{"compound": "Pt(111)-(2×2) with 0.25 ML of O in fcc sites", "system": "surface Pt atom (bonded to O and 9 Pt, and to C of the adsorbate; 0.9 Å below the adsorbate-free surface's top heavy atom) beside the adsorbed product of the step Ru(dmbd)(CO)3 → C9H9O3Ru* + H* (Ru(dmbd)(CO)3 dissociates at a C-H bond of one of the diene's methyls; dmbd = 2,3-dimethylbutadiene), adsorbate coverage of 0.94 per nm²", "method": "r2SCAN+rVV10", "remark": "the program warned about the relaxation's electronic state; the product may have lower forms", "Pt–O bond length [angstrom]": 2.10, "smallest bond length d(Pt–Pt) [angstrom]": 2.71, "longest Pt–Pt bond [angstrom]": 3.04, "d(Pt–C_ads) [angstrom]": 2.04}